Calculated properties

Q: What does r²SCAN+U give for rutile NiF2 [P42/mnm]?
A: The density is 4.80 g/cm³ and the energy above competing phases is -463 meV/atom.
Experimentally, NiF2 (P42/mnm) has a density of 4.7 g/cm³ (tetragonal).

Q: What does DFT-r2SCAN give for KRu2Cl6 [P-31m, trigonal]?
A: The density is 3.25 g/cm³, the energy above competing phases is 39 meV/atom and the cohesive energy is 3.41 eV/atom.

Task: estimate the r²SCAN+rVV10 result for CuO [P42/m].
Answer: density 6.68 g/cm³, energy above competing phases 51 meV/atom, cohesive energy 4.24 eV/atom and states at Fermi level 0.09 per eV per atom
Measurements on CuO (C2/c) find a cohesive energy of 741 kJ/mol (heats of formation). Measurements on CuO (tenorite, C2/c) find a density of 6.509 g/cm³ (299 K, X-ray density).

Task: estimate the DFT-r2SCAN result for perovskite ThTaN3.
Answer: density 11.42 g/cm³, energy above competing phases 227 meV/atom and cohesive energy 7.14 eV/atom

Q: What does DFT-PBE give for LaRh4B4 [P42/n, tetragonal]?
A: The density is 8.47 g/cm³, the energy above competing phases is 18 meV/atom, the cohesive energy is 6.39 eV/atom and the states at Fermi level is 0.31 per eV per atom.

Q: What does DFT-r2SCAN give for SrZnGe [P-6m2, hexagonal]?
A: The density is 5.07 g/cm³, the energy above competing phases is 29 meV/atom, the cohesive energy is 2.98 eV/atom and the states at Fermi level is 0.34 per eV per atom.

Q: What does DFT-PBE give for Hf3Nb2Si3 [P63/mcm, hexagonal]?
A: The density is 9.50 g/cm³, the energy above competing phases is -27 meV/atom, the cohesive energy is 6.63 eV/atom and the states at Fermi level is 0.62 per eV per atom.

Q: What does DFT-r2SCAN give for Mg [Pm-3n, cubic]?
A: The density is 1.75 g/cm³, the cohesive energy is 1.66 eV/atom and the states at Fermi level is 0.296 per eV per atom.
In the lab, Mg (HCP, P63/mmc) shows a density of 1.74 g/cm³ (298 K). In the lab, Mg (P63/mmc) shows a cohesive energy of 1.53 eV per atom (sublimation energy).

Q: What does DFT-r2SCAN give for BaCuSi2P3 [P21/m, monoclinic]?
A: The density is 3.80 g/cm³, the energy above competing phases is 9 meV/atom and the cohesive energy is 4.22 eV/atom.

Q: What does DFT-r2SCAN give for MgBeO2 [Pna21, orthorhombic]?
A: The density is 3.00 g/cm³, the energy above competing phases is 103 meV/atom and the cohesive energy is 5.67 eV/atom.

Task: estimate the DFT-PBE result for Na3RuO4 [P2/c].
Answer: density 4.01 g/cm³, energy above competing phases -72 meV/atom and cohesive energy 4.20 eV/atom

Task: estimate the r²SCAN+U result for Li4CoTiO6 [P2/m, monoclinic].
Answer: density 3.80 g/cm³ and energy above competing phases 12 meV/atom

Q: What does DFT-r2SCAN give for EuAuSb [P63/mmc, hexagonal]?
A: The density is 9.68 g/cm³, the energy above competing phases is -75 meV/atom, the cohesive energy is 3.71 eV/atom and the states at Fermi level is 0.13 per eV per atom.

Task: estimate the DFT-PBE result for DyCoB2 [Pnma, orthorhombic].
Answer: density 8.81 g/cm³, energy above competing phases 48 meV/atom and states at Fermi level 0.26 per eV per atom

Q: What does DFT-r2SCAN give for MgC2 [P42/mnm, tetragonal]?
A: The density is 2.10 g/cm³ and the cohesive energy is 5.34 eV/atom.
As measured, MgC2 (P42/mnm) has a density of 2.07 g/cm³ (tetragonal).

Task: estimate the r²SCAN+U result for scheelite-type SrMoO4.
Answer: density 4.69 g/cm³ and energy above competing phases -251 meV/atom
In experiments on it, the density is 4.662 g/cm³ (scheelite).

Task: estimate the DFT-r2SCAN result for CsPd3Tl3Pb2 [P-3m1, trigonal].
Answer: density 9.19 g/cm³, energy above competing phases 35 meV/atom, cohesive energy 3.00 eV/atom and states at Fermi level 0.77 per eV per atom

Task: estimate the DFT-r2SCAN result for Ti2MoCu2 [I4/mmm].
Answer: density 7.40 g/cm³, energy above competing phases -20 meV/atom, cohesive energy 4.72 eV/atom and states at Fermi level 0.65 per eV per atom

Task: estimate the DFT (LDA) result for ordered BiI1.5Cl1.5 [C2/c, monoclinic].
Answer: density 5.29 g/cm³

Task: estimate the r²SCAN+D4 result for BiXeF7 [P21/m, monoclinic].
Answer: density 4.29 g/cm³ and energy above competing phases 62 meV/atom

Q: What does DFT-r2SCAN give for CeVB4 [P6/mmm, hexagonal]?
A: The density is 6.59 g/cm³, the energy above competing phases is 61 meV/atom, the cohesive energy is 6.23 eV/atom and the states at Fermi level is 0.41 per eV per atom.

Task: estimate the DFT-PBE result for HfIr3 [P63/mmc].
Answer: density 20.03 g/cm³, energy above competing phases 39 meV/atom, cohesive energy 7.84 eV/atom and states at Fermi level 0.78 per eV per atom

Task: estimate the DFT-r2SCAN result for Sr2AgSi3 [Fmmm].
Answer: density 4.25 g/cm³, energy above competing phases -115 meV/atom, cohesive energy 3.94 eV/atom and states at Fermi level 0.12 per eV per atom

Q: What does DFT-r2SCAN give for SmMn6Sn6 [P6/mmm, hexagonal]?
A: The density is 7.63 g/cm³, the energy above competing phases is 7 meV/atom and the states at Fermi level is 0.55 per eV per atom.